Simulation summary

Formula; Space group; Theory; Remark; Formation energy [eV/atom]
ThCr2Si2-type Pd2LaAs2; -; DFT (PBE); -; -0.91
Ga3Al2N3Bi2; R3m, no. 160; WC; doubtful: it includes the strain energy of another functional's geometry; -0.28
LaBa2PO6; Fm-3m, no. 225; WC; -; -2.93
ordered In0.5Ga0.25Al0.25Sb; I-4, no. 82; PET-OMat-S (machine-learned potential); -; -0.12